optB88-vdW predicts that MgSiB4 (Cmmm) (remark: doubtful: it includes the strain energy of another functional's geometry) has an energy relative to the P6/mmm order of -13.67 meV/atom.